Computed values

We ran r2SCAN on BaTi2O5 (C2/m) and found that its bulk modulus of elasticity is 133 GPa.
When conduction-band electrons in UH₁₂C₈O₆ (P1̄) is calculated with HSE06 with spin–orbit coupling (remark: The electrons are so heavy that they may hop rather than move in bands, which the calculation assumes), the max. power factor/τ (T = 300 K) is 0.54 ×10¹⁰ W/(m K² s), the max. power factor/τ (T = 600 K) is 0.34 ×10¹⁰ W/(m K² s) and the max. power factor/τ (T = 900 K) is 0.26 ×10¹⁰ W/(m K² s).
When Li2MnP2O7 (P21/c) is calculated with r2SCAN+U and HSE06, the strongest IR peak position is 1091 cm-1, the intensity of the strongest IR band is 858 km/mol, the summed IR intensity ΣI_IR is 7686 km/mol and the max. polar LO freq. is 1225 cm-1.
When CdIn2GeAs4 (I-42m) (at 300 K) is calculated with r2SCAN+rVV10, the 50% thermal conductivity accumulation frequency is 31 cm-1 and the 90% thermal conductivity accumulation frequency is 77 cm-1.
We ran r2SCAN+rVV10 on β-technetium trichloride (at T = 300 K) and found that its a-axis lattice thermal conductivity of a single 100 nm grain is 6.1 W/m·K, its κL ∥ b (within one 100 nm grain) is 6.9 W/m·K and its lattice thermal conductivity κL of an individual 100 nm crystallite along the c axis is 1.2 W/m·K.
When GaAs (P42/mnm) (at 300 K) is calculated with r2SCAN+rVV10, the Λ_median of heat-carrying phonons is 110 nm, the median vg of heat-carrying phonons is 2.4 km s⁻¹ and the median lifetime of the phonons responsible for heat conduction is 38 ps.
We ran HSE06 with spin–orbit coupling on holes in Ag2CuPTe4 (I-4) and found that its thermoelectric power (TEP) at 900 K with doping of 1e+18 per cubic centimetre is 79 μV/K, its thermoelectric power (TEP) at 900 K with doping of 1e+19 per cubic centimetre is 242 μV/K, its thermoelectric power (TEP) at 900 K with doping of 1e+20 per cubic centimetre is 204 μV/K and its thermoelectric power (TEP) at 900 K with doping of 1e+21 per cubic centimetre is 96 μV/K.
We ran r2SCAN on β-gallium oxyhydroxide (at T = 600 K) and found that its Λ_median of heat-carrying phonons is 11 nm, its median vg of heat-carrying phonons is 3.8 km s⁻¹ and its median lifetime of the phonons responsible for heat conduction is 2.6 ps.
We ran r2SCAN with spin–orbit coupling on conduction-band electrons in lutetium oxybromide (P4/nmm) and found that its maximum power factor per unit relaxation time (PF/τ) for Seebeck magnitudes ≥ 100 μV/K at room temperature is 3.7 ×10¹⁰ W/(m K² s) and its maximum power factor per unit relaxation time (PF/τ) for Seebeck magnitudes ≥ 100 μV/K at 600 K is 12 ×10¹⁰ W/(m K² s).
When Ba₂TiO₃(TeO₃) (R3) is calculated with r2SCAN, the mean force-constant self-term for Ba is 87 N/m, the mean force-constant self-term for Ti is 412 N/m, the mean force-constant self-term for Te is 389 N/m and the mean force-constant self-term for O is 146 N/m.
We ran r2SCAN+rVV10 and r2SCAN on Cu₄HfTe₄ (I4̄2m) and found that its strongest IR peak position is 217 cm-1, its intensity of the strongest IR band is 151 km/mol, its summed IR intensity ΣI_IR is 276 km/mol and its max. polar LO freq. is 221 cm-1.
When Sm2O2S (P-3m1) is calculated with HSE06, the electronic part of the relative permittivity (εel) is 4.64, the n is 2.15, the birefringence magnitude is 0.004, the optical reflectivity at photon energies below Eg is 0.134 and the clamped-ion polarisability is 11.6 Å³ per formula unit.